Computed values

[r2SCAN meta-GGA] Ru (P63/mmc, no. 194), Si-Cl complex (substitutional Si and off-center substitutional Cl on two Ru sites), 96-site supercell, 3.21 Å apart, on lattice sites 2.71 Å apart, sharing no host neighbours, Cl beside 4 Ru: change in the relaxation volume on pairing = 0.0 Å³, largest displacement of a host atom = 0.09 Å, Bader charge of Si = 0.29 e, shortest Si-Ru distance = 2.59 Å, displacement of Si off the lattice site = 0.10 Å, Bader charge of Cl = -0.49 e
[r2SCAN meta-GGA] NiSi (Pnma, no. 62), pair of substitutional Ge on the Si site and off-centre substitutional C on the Ni site, MnP type structure, 96-site supercell, 4.18 Å apart, on lattice sites 3.48 Å apart, sharing no host neighbours, C beside 4 Si and 1 Ni: change in the relaxation volume on pairing = 0.0 Å³, largest displacement of a host atom = 0.60 Å, Bader charge of Ge = 0.26 e, shortest Ge-Ni distance = 2.33 Å, displacement of Ge off the lattice site = 0.07 Å, Bader charge of C = -2.54 e
[r2SCAN meta-GGA] Co (Fm-3m, no. 225), complex of off-centre F_Co with one O interstitial, 108-site supercell, 3.79 Å apart, sharing 1 host neighbour, F beside 4 Co, O beside 6 Co: change in the relaxation volume on pairing = -0.7 Å³, largest displacement of a host atom = 0.17 Å, Bader charge of F = -0.75 e, shortest F-Co distance = 2.07 Å, displacement of F off the lattice site = 0.53 Å, Bader charge of O = -1.16 e
[r2SCAN meta-GGA] Mo (Im-3m, no. 229), substitutional-interstitial Ni-O pair (Ni on the Mo site), 108-site supercell, 1.95 Å apart, sharing no host neighbours, O beside 5 Mo: change in the relaxation volume on pairing = -2.4 Å³, largest displacement of a host atom = 0.26 Å, Bader charge of Ni = -0.30 e, shortest Ni-Mo distance = 2.49 Å, displacement of Ni off the lattice site = 0.53 Å, Bader charge of O = -1.24 e
[r2SCAN meta-GGA] Ir (Fm-3m, no. 225), Cu-O complex (substitutional Cu and off-center substitutional O on two Ir sites), 108-site supercell, 1.92 Å apart, on lattice sites 2.72 Å apart, sharing 2 host neighbours, O beside 2 Ir: change in the relaxation volume on pairing = 0.1 Å³, largest displacement of a host atom = 0.11 Å, Bader charge of Cu = 0.52 e, shortest Cu-Ir distance = 2.62 Å, displacement of Cu off the lattice site = 0.15 Å, Bader charge of O = -0.83 e
[r2SCAN meta-GGA] Cu (Fm-3m, no. 225), Co_Cu–F_Cu defect pair, 108-site supercell, 4.05 Å apart, on lattice sites 3.57 Å apart, sharing no host neighbours: change in the relaxation volume on pairing = 0.3 Å³, largest displacement of a host atom = 0.07 Å, Bader charge of Co = 0.18 e, shortest Co-Cu distance = 2.52 Å, displacement of Co off the lattice site = 0.00 Å, Bader charge of F = -0.75 e